D022 Ni₃V(112) surface, nonmagnetic calculation
functional: DFT (r2SCAN)
surface energy: 2.55 J/m²

orthorhombic AlZnHf(101) surface (space group Imma)
functional: DFT (PBEsol)
surface energy: 1.95 J/m²

tetragonal CdAg₂SiTe₄(101) surface (space group I4̄2m)
functional: DFT (r2SCAN)
surface energy: 0.31 J/m²

orthorhombic CuLuSrSe₃(010) surface (space group Cmcm)
functional: DFT (r2SCAN)
surface energy: 0.66 J/m²

hexagonal AlBe₃Nb₂(112̄2) surface (space group P6₃/mmc)
functional: DFT (r2SCAN)
surface energy: 2.61 J/m²

cubic BiPd₆Tm(111) surface (space group Fm3̄m)
functional: DFT (r2SCAN)
surface energy: 1.20 J/m²

η-carbide-type Zn₃Zr₃O(100) surface
functional: r2SCAN+rVV10
surface energy: 2.02 J/m²

orthorhombic Dy₃NSe₃(001) surface (space group Pnma)
functional: r2SCAN+D4
surface energy: 0.56 J/m²